DFT results

With HSE06+D3, we obtain for bismuthinite (Bi2S3) [Pnma] a lowest zone-center optical phonon frequency (negative if imaginary) of 17.15 1/cm.
With DFT (LDA), we obtain for MnGa [P213] a calculated energy band gap of 0.0 eV.
Calculations on In6PN4Sb [P3m1] with PET-MAD-S 1.6 (machine-learned potential) (remark: without LO-TO splitting) yield an ω_max(Γ) of 563 1/cm.
With DFT (r2SCAN), we obtain for Nb2Mn [I4/mmm] a mass per unit volume of 8.549 g/cm^3, an average nearest-neighbor distance of 2.664 angstrom, a unit cell dimension a of 3.107 angstrom, a c-axis length of 9.691 angstrom and an average distance from the Nb site to its 14 nearest neighbors of 2.920 angstrom.
Calculations on CsPbBr3 [I4/mcm] (+0.8% biaxial strain in the (110) plane) with DFT (r2SCAN) (remark: without LO-TO splitting) yield an ω_max(Γ) of 154 1/cm.
Calculations on Au1 Cu1 La2 Sn2 Zn4 [Amm2, no. 38] with HISS yield a D(E) averaged from about 0.4 eV below to about 0.4 eV above EF of 0.320 states/eV per atom.
Calculations on Li1 Nb3 O8 [C2/c, no. 15] with MACE-MPA-0 (machine-learned potential) yield a compression modulus of 86 GPa.
With PET-MAD-S 1.6 (machine-learned potential), we obtain for O2 Ra2 Rb2 S1 [C2/m, no. 12] a compression modulus of 28 GPa.